formula, space group, system, method, remark, result
CH3C(CH)OH adsorbed on the Al/Rh-terminated RhAl(110) surface, -, -, optB88-vdW//rev-vdW-DF2, the same calculation in rev-vdW-DF2 missed its lab check, formation energy w.r.t. CH4(g) + H2O(g) + H2(g) 2.72 eV
Lu3TlC, No. 221, crystal structure from r2SCAN, GGA-PBEsol, "its Fermi surface is small, so slight doping could change this greatly", Sharvin conductance per unit area through the (001) plane 0.0367 ×10¹⁵ S/m²; Sharvin conductance per unit area through the (110) plane 0.0337 ×10¹⁵ S/m²; Sharvin conductance per unit area through the (111) plane 0.0344 ×10¹⁵ S/m²
wurtzite aluminium nitride, -, "Ru(i) defect, at the chemical-potential limit giving the lowest formation energy, Δμ(Ru) = 0 eV (elemental reference)", r2SCAN with HSE06 band edges, a lower state may be missing; not converged with the cell's size; not checked against measurements, energy of formation for net charge -2 with the electron chemical potential at the VBM 18.75 eV
Si(110) surface with its remaining dangling bonds terminated by H, -, "reaction SnH4(g) → SnH3* + H* (dissociative adsorption) at two bonded surface atoms (bare Si and bare Si), slab model with a 1.25 nm² lateral cell", rev-vdW-DF2//r2SCAN+rVV10, not checked against measurements, "pre-reaction adsorption energy, negative when bound -0.53 eV; ΔE_rxn from the separated reactants to the product -2.45 eV"
beta-tungsten diphosphide, -, r2SCAN-optimized geometry with lattice parameters a < c < b, r²SCAN, -, average Fermi velocity 4.75 ×10⁵ m/s
rock-salt CaO, -, "stress-free, space group Fm-3m", HSE06 on r2SCAN+rVV10 geometries, not checked against measurements, computed bandgap energy 5.34 eV
the gas-phase addition OsO4 + Si2H6 → OsO2(SiH3O)2, -, -, ωB97X-D3(BJ), -, "Os Hirshfeld charge (first reactant) 0.97 e; Si-Si bond length (reacting bond, second reactant) 2.33 Å; MBO(Si–Si) for the reacting bond in the second reactant 0.95; Hirshfeld partial charge on Si at the reaction site of the second reactant 0.2 e"
added oxygen atom in amorphous Ti37Al27C36, -, "mean of per-cell values, not corrected for tunneling", r2SCAN + harmonic transition-state theory, "not checked against measurements; the glass itself settled at a site, which makes this unsure; a site's energy may be too low, if the glass itself settled; a most stable site has a host atom moved to another place, and a lower one may have been missed; for H in metallic glasses such barriers are mostly above the measured ones; a learned potential made the glass; may be off by several orders of magnitude", base-10 logarithm of the diffusivity in m²/s at 25 °C -33.9; base-10 logarithm of the diffusivity in m²/s at 100 °C -28.5; base-10 logarithm of the diffusivity in m²/s at 400 °C -18.8
non-crystalline Al2O3 with 7.2 surface OH groups per square nanometer, -, "reaction aniline → NHPh* + H* (by N-H scission), 1.11 nm² supercell, gas pressure 10 Pa", transition-state theory on optB88-vdW//r2SCAN+rVV10, r2SCAN+rVV10 missed its lab check on sticking probabilities; one patch of a glass that a learned potential made; other bonds change too; the slab has a lower form; with estimated vibrations, log10(k/s⁻¹) from the adsorbed state at 250 °C 0.6
the transition state of the gas-phase reaction Hf(CH3)2Cp2 + HOSiH2OSiH2OH → Hf(OSiH2OSiH2OH)(CH3)2Cp + CpH, -, singlet path; second reactant: a molecular model of a pair of neighbouring silanols; surface modeled: silica, ωB97X-D3(BJ), "another of the model's groups binds in the highest saddle, which may lie too low", magnitude of the imaginary vibrational frequency 1104 1/cm; Hf–O distance for the extra bond between the two reactants 2.34 Å; Mayer bond order (MBO) of the additional Hf–O bond linking the reactants 0.35; C–H distance for the extra bond between the two reactants 1.89 Å; Mayer bond order (MBO) of the additional C–H bond linking the reactants 0.16; Hirshfeld charge of the first reactant fragment -0.05 e
"the aqueous conversion of [CoF3(H2O)2]⁻ (trigonal bipyramidal, quartet) to [CoF3(H2O)3]⁻ (octahedral, quartet)", -, balanced by liquid water, ωB97M-V/SMD//B3LYP-D4 with no outer waters, not checked against measurements, standard-state Gibbs free energy change (25 °C) 16.2 kJ mol⁻¹
bare W(100) slab, -, "one impact of a neutral 15 eV He atom, normal impact, in-plane distance from the aim point 1.27 Å for outermost-layer W and 1.01 Å for W at depth 1.5 Å, sample at 0 K, depths referenced to the topmost host atom, negative outward", r2SCAN molecular dynamics, "one trajectory, not a mean", kinetic energy of the target slab 0.5 fs into the simulation 0.00 eV; kinetic energy of the target slab 2.9 fs into the simulation 0.00 eV; kinetic energy of the target slab 5.3 fs into the simulation 0.00 eV; kinetic energy of the target slab 7.8 fs into the simulation 0.00 eV; kinetic energy of the target slab 10.4 fs into the simulation 0.01 eV; kinetic energy of the target slab 13.5 fs into the simulation 0.08 eV
"AlN (wurtzite), Mg content 25% and Si content 25% of cation sites", -, "zero pressure, one Al24Mg12Si12N48 SQS", r²SCAN, not checked against measurements, unit-cell dimension a 3.128 Å; c lattice parameter 4.987 Å
Si-terminated CoSi2(111) with an adlayer of P atoms, -, slab area 1.12 × 10⁻¹⁴ cm² per cell, rev-vdW-DF2, not checked against measurements, "E_f per adsorbate at 0.9 nm⁻² (average, referenced to PH3(g) and H2(g)) -0.63 eV; E_f per adsorbate at 2.7 nm⁻² (average, referenced to PH3(g) and H2(g)) -0.78 eV; E_f per adsorbate at 5.4 nm⁻² (average, referenced to PH3(g) and H2(g)) -0.77 eV; E_f per adsorbate at 8.1 nm⁻² (average, referenced to PH3(g) and H2(g)) -0.74 eV; E_f per adsorbate at 10.8 nm⁻² (average, referenced to PH3(g) and H2(g)) -0.64 eV; E_f per adsorbate at 13.5 nm⁻² (average, referenced to PH3(g) and H2(g)) -0.55 eV"
gaseous InH2Br, -, name: bromodihydridoindium, ωB97M-V//ωB97X-D3(BJ), not checked against measurements, IP_vert 10.14 eV; adiabatic ionization energy 9.69 eV; electron affinity at the fixed neutral geometry 0.43 eV; electron affinity (adiabatic) 1.10 eV; vertical detachment energy of the anion 1.99 eV
polar dissociation of an isolated SiH(NH2) molecule to SiH⁺ and NH2⁻ by electron impact, -, -, ωB97M-V//ωB97X-D3(BJ), not checked against measurements, thermodynamic threshold (T = 0 K) 11.64 eV
gaseous MoOCl(OEt)⁺, -, cation of: chloro(ethoxo)oxomolybdenum, ωB97M-V//ωB97X-D3(BJ), -, multiplicity of the most stable spin state 2
α-cristobalite SiO2(101) with 4.9 Si-H per nm², -, "recoil ejection of O from the surface, O atom 1.34 Å below the topmost atom, with 2 O-Si bonds to the surface, 12.53 eV recoil along the outward surface normal, 1.63 nm² cell, 0 K, single trajectory", r2SCAN molecular dynamics, -, vertical rise Δz of O at 74.47 fs 3.51 Å; vertical rise Δz of O at 101.75 fs 4.02 Å
reaction Ru(dmpd)2* → Ru(dmpd)* + dmpd* on Ru(10-11), -, "dmpd: 2,4-dimethylpentadienyl", rev-vdW-DF2, this method puts whole depositions too far uphill, reaction energy for separately adsorbed reactants and products -4.43 eV
Si dangling bond (backed by two Si and one O) with added H near the interface of HfO2/SiO2 on Si(001), -, 0.6 Å into the silicon from its upper (001) interface with SiO2 (interface 1), r²SCAN, one site in one model; shallow levels aren't counted; a lower structure may be missing, Fermi-level-independent charge state within the band gap of Si 0.00 e
a-InGaZnO (In:Ga:Zn = 1:4:1), -, "O atom (bonded to 2 Ga and 1 Zn; to 1 In, 1 Ga and 2 Zn without the defect; 3.60 Å from the defect) at an O vacancy (charge 0; the missing O was bonded to 1 In and 2 Ga; nearest metals In at 1.1 Å, Ga at 1.5 Å, Ga at 3.2 Å, Ga at 3.3 Å and Ga at 3.4 Å)", HSE06 on r2SCAN geometries, "such values missed their lab check; a learned potential made the glass; includes a lasting rearrangement of the glass; the sign means little, as η is near 1", ¹⁷O quadrupole coupling constant (C_Q) 5.75 MHz
the reaction CH2OH* → CHOH* + H* on Si-terminated C54-TiSi2(111), -, -, optB88-vdW//rev-vdW-DF2, not checked against measurements, reaction energy for separately adsorbed reactants and products 0.47 eV
"freestanding HfO2 membrane with (101) faces and 6 cation layers, derived from the tetragonal P42/nmc polymorph", -, "hkl in the 3.6 × 3.6 × 5.2 Å cell setting, 2 H2O/45 Å² adsorbed on each face", r2SCAN+rVV10, not checked against measurements; sensitive to the arrangement of H, "Δd_1,2/d_bulk (cation layers counted from the higher-vacuum-level face) 0.9 %; Δd_2,3/d_bulk (cation layers counted from the higher-vacuum-level face) 0.4 %; Δd_3,4/d_bulk (cation layers counted from the higher-vacuum-level face) 0.2 %; Δd_4,5/d_bulk (cation layers counted from the higher-vacuum-level face) 0.3 %; Δd_5,6/d_bulk (cation layers counted from the higher-vacuum-level face) 0.8 %"
Cl substituting for Ni at the Σ9 (221)[1-10] symmetric tilt grain boundary in CsCl-type NiAl, -, "substituting for Ni 1.3 Å from the boundary plane, one solute atom per 0.74 nm²", r²SCAN, not checked against measurements, "segregation energy E_seg (zero: solute substituting in bulk NiAl, negative: bound) -1.26 eV"